Computed values

## Mg3Pt2Zr in #26
rev-vdW-DF2 results
DOS near EF (about ±0.4 eV): 0.502 states/eV per atom

## Cd3La in #194
GGA-PBEsol results
DOS near EF (about ±0.4 eV): 0.714 states/eV per atom

## C4Hf4NZr4 in #12
GGA-PBEsol results
remark: doubtful: the average over energy may be far from the value at the Fermi level itself, and can even change the other way
DOS near EF (about ±0.4 eV): 0.365 states/eV per atom

## Ag7Ni in #225, magnesium-for-silver substitution (Mg_Ag) (next to 12 Ag), site fraction 1/28
vdW-DF-cx results
DOS near EF (about ±0.4 eV): 0.380 states/eV per atom

## F6KPdRb2 in #87, neutral fluorine vacancy (V_F) (2-fold site), simulation box of 30 atoms
r²SCAN+rVV10 results
DOS near EF (about ±0.4 eV): 0.212 states/eV per atom

## AgCuGa in P-6m2, Zn substituting for Ga, 1 in 12
r²SCAN results
DOS near EF (about ±0.4 eV): 0.263 states/eV per atom

## AuSr2 in #140, copper-for-gold substitution (Cu_Au), site fraction 1/8
DFT-LDA results
DOS near EF (about ±0.4 eV): 0.777 states/eV per atom

## Ge3Ti5 in #69
GGA-PBEsol results
DOS near EF (about ±0.4 eV): 1.016 states/eV per atom

## Al2La6NO in #225, silicon-for-aluminum substitution (Si_Al), site fraction 1/8
r²SCAN results
DOS near EF (about ±0.4 eV): 0.521 states/eV per atom

## MgTi2O4 in I41/amd, Cd substituting for Ti, 1 in 8
GGA-PBEsol results
DOS near EF (about ±0.4 eV): 0.486 states/eV per atom
spin polarization near the Fermi level: 5.11 %
net magnetic moment of the simulation cell (spin only): 0.757 Bohr magnetons
largest local magnetic moment (spin contribution): 0.139 Bohr magnetons

## Mo3S6Se2Ta in #187, neutral selenium vacancy (V_Se), simulation box of 48 atoms
r²SCAN+D3(BJ) results
DOS near EF (about ±0.4 eV): 0.177 states/eV per atom

## Pd7Au3Zn2 in Fmmm, Al substituting for Zn, 1 in 6
HSE results
DOS near EF (about ±0.4 eV): 0.349 states/eV per atom

## Ag4BaMg2Zn in #166
GGA-PBEsol results
DOS near EF (about ±0.4 eV): 0.429 states/eV per atom

## HfMgZn2 in #225
optB88-vdW results
DOS near EF (about ±0.4 eV): 0.338 states/eV per atom

## LaCoNiAs2 in Cmme, Ga substituting for As (4-fold site), 1 in 12
DFT-LDA results
DOS near EF (about ±0.4 eV): 0.698 states/eV per atom

## HfRu2FeC in P2/m
GGA-PBEsol results
DOS near EF (about ±0.4 eV): 0.510 states/eV per atom

## 211 MAX phase vanadium aluminum carbide, molybdenum-for-aluminum substitution (Mo_Al), site fraction 1/8
OFR2 results
DOS near EF (about ±0.4 eV): 0.576 states/eV per atom

## Sc7Y in #225, neutral scandium vacancy (V_Sc) (next to 10 Sc and 2 Y), simulation box of 32 atoms
HSE results
DOS near EF (about ±0.4 eV): 1.436 states/eV per atom

## SeTa2 in #129, germanium-for-tantalum substitution (Ge_Ta) (13-fold site), site fraction 1/16
rev-vdW-DF2 results
DOS near EF (about ±0.4 eV): 0.492 states/eV per atom

## Nb4W2C5 in C2
GGA-PBEsol results
DOS near EF (about ±0.4 eV): 0.384 states/eV per atom
shear modulus (VRH average): 171.9 GPa
modulus of elasticity (Hill average): 427.4 GPa
Poisson's ratio from the Hill-averaged bulk and shear moduli: 0.243

## Ge4Ni3Pd4V in #115, aluminum-for-nickel substitution (Al_Ni) (site 3 of 3), site fraction 1/12
r²SCAN results
DOS near EF (about ±0.4 eV): 0.477 states/eV per atom
spin polarization near the Fermi level: -10.40 %
largest local magnetic moment (spin contribution): 1.925 Bohr magnetons

## La9ScSn2 in #123, gallium-for-tin substitution (Ga_Sn), site fraction 1/4
HSE results
DOS near EF (about ±0.4 eV): 1.052 states/eV per atom

## La4Pt3Ag in Pmm2
BEEF-vdW results
DOS near EF (about ±0.4 eV): 0.836 states/eV per atom

## CoGa4La2Ru3 in #115
GGA-PBEsol results
DOS near EF (about ±0.4 eV): 0.739 states/eV per atom

## Al12W in #204, rhodium-for-tungsten substitution (Rh_W), site fraction 1/4
r²SCAN results
remark: doubtful
DOS near EF (about ±0.4 eV): 0.275 states/eV per atom

## Fe3O12RuSr4 in #123, neutral strontium vacancy (V_Sr), simulation box of 40 atoms
HSE results
remark: doubtful: the cells may be in different spin or electronic states, so their differences needn't come from the stated change
DOS near EF (about ±0.4 eV): 0.149 states/eV per atom
spin polarization near the Fermi level: 67.03 %
net magnetic moment of the simulation cell (spin only): 30 Bohr magnetons
largest local magnetic moment (spin contribution): 3.768 Bohr magnetons

## Sc3Si5 in #157
vdW-DF-C09 results
DOS near EF (about ±0.4 eV): 0.366 states/eV per atom

## Nb3S8W in #8, tantalum-for-niobium substitution (Ta_Nb) (site 3 of 3), site fraction 1/12
HSEsol results
DOS near EF (about ±0.4 eV): 0.448 states/eV per atom

## CaCo4P2 in #136
r²SCAN results
remark: doubtful: a missing or small moment may come from starting with too little spin, or none
DOS near EF (about ±0.4 eV): 0.840 states/eV per atom

## Bi4SbSc5 in #71, neutral scandium vacancy (V_Sc) (site 2 of 3), simulation box of 30 atoms
GGA-PBEsol results
DOS near EF (about ±0.4 eV): 0.382 states/eV per atom

## Ni3Sn4 in #2
r²SCAN results
DOS near EF (about ±0.4 eV): 0.414 states/eV per atom

## AsSi5Y8 in #82, neutral yttrium vacancy (V_Y) (site 1 of 2), simulation box of 28 atoms
r²SCAN results
DOS near EF (about ±0.4 eV): 0.323 states/eV per atom